Calculated properties

hexagonal Ru2CoNi (P-6m2, hexagonal), (11-20) surface plane, 6.5 Å film
functional: DFT (r2SCAN)
density of states within about 0.2 eV of the Fermi level: 1.161 states/eV per atom
spin polarisation near the Fermi level: -11.16 %
largest spin moment on one atom: 1.979 μB

rhombohedral Hf6NO (R-3, rhombohedral)
functional: DFT (PBEsol)
density of states within about 0.2 eV of the Fermi level: 0.501 states/eV per atom
shear modulus (Hill average): 85.83 GPa
Young's modulus (Hill average): 218.2 GPa
elastic constant C11: 266.8 GPa
elastic constant C12: 106.8 GPa
elastic constant C13: 105.8 GPa

monoclinic Y8FeGa2 (C2/m, monoclinic), (110) surface plane, 9.5 Å film
functional: hybrid DFT (HSE06)
density of states within about 0.2 eV of the Fermi level: 0.850 states/eV per atom

tetragonal Fe2RhAu (I4/mmm, tetragonal), (100) surface plane, 7.6 Å film
functional: AM05
density of states within about 0.2 eV of the Fermi level: 1.039 states/eV per atom
spin polarisation near the Fermi level: -56.19 %
largest spin moment on one atom: 3.091 μB